Simulation summary

| formula | symmetry | system | functional | remark | result |
|---|---|---|---|---|---|
| tetragonal Mg3La4Ge (magnesium lanthanum germanide) | P4/mmm, #123 | (110) facet, slab thickness = 8.3 Å | HSE12s | - | theoretical band gap 0.00 eV |
| orthorhombic Mg2SiO4(001) slab | Fddd, #70 | slab thickness = 13.5 Å | PBEsol | - | conduction band minimum below the vacuum level 3.41 eV |
| rhombohedral Sc2Te3 (scandium telluride) | R-3c, #167 | (0001) facet, slab thickness = 9.9 Å | HSE06 | - | surface formation energy 0.02 J/m2 |
| trigonal SrAg2S2 (strontium silver sulfide) | P-3m1, #164 | (0001) facet, slab thickness = 6.9 Å | HISS+SOC | - | conduction band minimum below the vacuum level 2.73 eV |
| BaPdO3 | P63mc | (10-10) surface, 4.9 Å film | r2SCAN | - | surface formation energy 0.57 J/m2 |
| orthorhombic intermetallic Ba3Sr2Ca(100) slab | Cmmm, #65 | slab thickness = 16.6 Å | PET-OMAD-S (machine-learned potential) | - | surface formation energy 0.25 J/m2 |
| orthorhombic GdPd2Ga2Si (gadolinium palladium gallium silicide) | Cmmm, #65 | - | optB88-vdW+U | - | DOS within ~0.4 eV of EF 0.295 states/eV per atom; spin polarization around the Fermi energy -1.64 %; maximum local spin moment 6.900 Bohr magnetons |
| orthorhombic intermetallic IrCo4Al5 | Cmmm, #65 | neutral Co-on-Al antisite defect (CoAl) (next to 6 Al, 6 Co and 2 Ir), supercell size: 40 atoms | r2SCAN | doubtful | DOS within ~0.4 eV of EF 0.331 states/eV per atom; spin polarization around the Fermi energy 15.26 %; net spin magnetisation per cell 5.951 Bohr magnetons; maximum local spin moment 2.160 Bohr magnetons |